First-principles data

formula & symmetry & case & method & result \\
\hline
YbP5 & P2_1/m & - & r²SCAN & mean Bader basin volume V_Bader of Yb 16.1 Å^3; mean Bader basin volume V_Bader of P 20.9 Å^3 \\
Heusler Fe2VSn & - & - & r²SCAN & largest sphere-integrated spin magnetisation 2.21 μB \\
Cs2CrTiS4 & Fddd & - & r²SCAN+rVV10 & mean Bader basin volume V_Bader of Cs 39.0 Å^3; mean Bader basin volume V_Bader of Cr 13.2 Å^3; mean Bader basin volume V_Bader of Ti 10.4 Å^3; mean Bader basin volume V_Bader of S 36.0 Å^3 \\
skutterudite LaRu4Sb12 & - & 99Ru Mössbauer spectrum & r²SCAN & Ru Mössbauer isomer shift with respect to ruthenium metal -0.51 mm/s; eQV_zz(Ru) 0.40 mm/s; Vzz at the Ru nucleus 5.22 ×10²¹ V/m²; EFG asymmetry parameter η at the Ru site 0.00 \\